DFT results

half-Heusler PtHfGe, uniaxial [001] strain of +3.6%, laterally clamped / DFT-LDA / calculated smallest direct gap: 1.071 eV
cubic KNaTe [F-43m] / SevenNet-0 (machine-learned potential) / bulk modulus: 15 GPa
monoclinic La2AsBr2 [C2/m] / BEEF-vdW / volume: 34.5 A^3/atom
orthorhombic Au3Nb2 [Fmmm] / DFT (PBEsol) / average DOS within approximately ±0.4 eV of the Fermi level: 0.723 states/eV per atom
Be4SO7 [F-43m] / PET-OMat-S+D3(BJ) (machine-learned potential) (remark: without LO-TO splitting) / highest phonon wavenumber at q = 0 (without LO–TO splitting): 1131 cm⁻¹
rhombohedral ZnHgSTe [R3m] / MACE-MPA-0 (machine-learned potential) / formation enthalpy: -0.33 eV per atom
Lu2CuO4 [Cmce] / DFT (r2SCAN) / lowest zone-centre optic mode frequency (negative when imaginary): -187.6 cm⁻¹
HgB2C8N8 [P-3m1] / PBEsol+D3(BJ) / average electron effective mass: 1.41 m_e
orthorhombic ordered Sn0.25Ge0.75O2 [Immm] / DFT (r2SCAN) / formation enthalpy: -1.79 eV per atom
In4PAsSb2 [P-42m] / PET-OMAD-S (machine-learned potential) / volume: 30.5 A^3/atom
orthorhombic Zn2AsN3 [Cmc2_1] / DFT (r2SCAN) / lowest zone-centre optic mode frequency (negative when imaginary): 122.2 cm⁻¹ / average high-frequency dielectric constant: 5.756 / polarization-averaged long-wavelength refractive index: 2.399
D022 Ni3Ta [I4/mmm], -2.4% isotropic strain within the (001) plane / DFT (r2SCAN) (remark: without LO-TO splitting) / highest phonon wavenumber at q = 0 (without LO–TO splitting): 277 cm⁻¹
AuRhS2 [R-3m] / M06-SX / calculated smallest direct gap: 2.903 eV
rhombohedral BiCaBaSbO6 [R3] / DFT (r2SCAN) (remark: without LO-TO splitting) / highest phonon wavenumber at q = 0 (without LO–TO splitting): 670 cm⁻¹
tetragonal NaKSe [P4/nmm] / hybrid DFT (HSE06) / calculated VBM–CBM gap: 3.02 eV
tetragonal Al4PAs2Sb [P-42m], under uniaxial strain of +1.2% in the [110] direction / DFT (PBEsol) / strain energy: 1.012 meV per atom / tension-positive uniaxial stress: 1.159 GPa